formula, space group, system, theory, remark, defect formation energy [eV]
BaBiSe3, No. 2, "neutral missing Se atom (v(Se)) (4-fold site), 30-site supercell, all Δμ = 0 relative to the elemental phases", DFT (r2SCAN), -, 0.51
Cu4In3Sn, Pmm2, "neutral Cu vacancy (next to 2 Cu, 3 In and 4 Sn), 32-atom cell, from the pure elements", SevenNet-0 (machine-learned potential), -, 0.09
PdNi3Se6, No. 146, "neutral missing Se atom (v(Se)) (site 2 of 2), 30-site supercell, all Δμ = 0 relative to the elemental phases", DFT-PBEsol, -, 1.36
ordered Ga0.5Al2.5N2P, No. 156, "neutral Ga self-interstitial (Ga(i)), 36-site supercell, all Δμ = 0 relative to the elemental phases", DFT-PBEsol, -, 2.98
Y2TaPd9, P4/mmm, "neutral Y vacancy, 24-atom cell, from the pure elements", OFR2, doubtful: it includes the strain energy of another functional's geometry, 5.38
Ge6S3SeTe2, No. 1, "neutral Ge antisite on the S site (Ge(S)) (5-fold site), 24-site supercell, all Δμ = 0 relative to the elemental phases", MS0, doubtful: it includes the strain energy of another functional's geometry, 1.39
Sr8PtBi5, No. 82, "neutral Bi antisite on the Sr site (Bi(Sr)) (3-fold site), 28-site supercell, all Δμ = 0 relative to the elemental phases", PET-OMat-S (machine-learned potential), -, 1.63
Ti5Nb3C2N6, No. 6, "neutral missing C atom (v(C)) (next to 4 Nb and 2 Ti), 32-site supercell, all Δμ = 0 relative to the elemental phases", DFT (r2SCAN), -, 0.80
La2Ni3IrSn4, No. 115, "neutral missing Sn atom (v(Sn)) (site 1 of 3), 30-site supercell, all Δμ = 0 relative to the elemental phases", PET-OMat-S (machine-learned potential), -, 2.21
RbFeGaF6, No. 149, "neutral interstitial O atom (O(i)), 27-site supercell, all Δμ = 0 relative to the elemental phases", BLYP, doubtful: it includes the strain energy of another functional's geometry, -1.21
ordered Cs0.75Rb0.25Br, No. 139, "neutral Br self-interstitial (Br(i)), 32-site supercell, all Δμ = 0 relative to the elemental phases", DFT-PBEsol, -, 0.73
Ti5NbCN5, P3m1, "neutral C interstitial, 48-atom cell, from the pure elements", DFT (r2SCAN), -, 7.09